Simulation summary

compound	symmetry	functional	result
CoW	Pmma	PET-OMat-S (machine-learned potential)	volume 13.2 Å³ per atom
Sn3CuAuCo	P-3m1	PBEsol	volume 18.8 Å³ per atom
ZnSn4Te5	R-3m	r2SCAN	computed band gap 0.00 eV
ZnFe6Ge	P4/mmm	r2SCAN	density of states within about 0.2 eV of the Fermi level 0.412 states/eV per atom; spin polarisation near the Fermi level -41.18 %; largest spin moment on one atom 2.688 μB